With r2SCAN+rVV10, we obtain for BiS4Sr3 (I4/mmm) a spectral width of the hyperbolic regime of 1.87 eV and a ⟨ε_2^inter⟩ (800–2500 nm) of 0.32. With r2SCAN+rVV10, we obtain for As2La6SbSe3 (C2/m) a spectral width of the hyperbolic regime of 0.00 eV and a ⟨ε_2^inter⟩ (800–2500 nm) of 1.5. Calculations on CaPd2Zn2 (I4/mmm) with r2SCAN yield a spectral width of the hyperbolic regime of 0.00 eV and a ⟨ε_2^inter⟩ (800–2500 nm) of 45. With r2SCAN, we obtain for Fe3RhZr2 (P63/mmc) a spectral width of the hyperbolic regime of 0.00 eV and a ⟨ε_2^inter⟩ (800–2500 nm) of 56. Calculations on AgAu2Ca4Pd (R-3m) with r2SCAN yield a spectral width of the hyperbolic regime of 0.00 eV and a ⟨ε_2^inter⟩ (800–2500 nm) of 7.7. With r2SCAN+rVV10, we obtain for SrCaAgTe3 (Cmcm) a spectral width of the hyperbolic regime of 0.00 eV and a ⟨ε_2^inter⟩ (800–2500 nm) of 9.4. Calculations on Cd3Cs2F12Y (R-3m) with r2SCAN yield a spectral width of the hyperbolic regime of 0.57 eV and a ⟨ε_2^inter⟩ (800–2500 nm) of 0.70. With r2SCAN, we obtain for CrMgNi6 (P4/mmm) a spectral width of the hyperbolic regime of 0.00 eV and a ⟨ε_2^inter⟩ (800–2500 nm) of 56. Calculations on Ba2GaNi2 (C2/c) with r2SCAN yield a spectral width of the hyperbolic regime of 0.00 eV and a ⟨ε_2^inter⟩ (800–2500 nm) of 32. Calculations on La3Mg3Pt2In (P-62m) with r2SCAN yield a spectral width of the hyperbolic regime of 0.00 eV and a ⟨ε_2^inter⟩ (800–2500 nm) of 44. With r2SCAN, we obtain for Ag2Ca5Pt (Pbam) a spectral width of the hyperbolic regime of 0.00 eV and a ⟨ε_2^inter⟩ (800–2500 nm) of 36. With r2SCAN, we obtain for AgGa3Y3 (C2/m) a spectral width of the hyperbolic regime of 0.00 eV and a ⟨ε_2^inter⟩ (800–2500 nm) of 36.